DFT (LDA) run on Al₃As₃GaSb [Pmm2] finished: energy of mixing from GaAl3As4 and GaAl3Sb4 in the Pmm2 structure = 11.19 meV/atom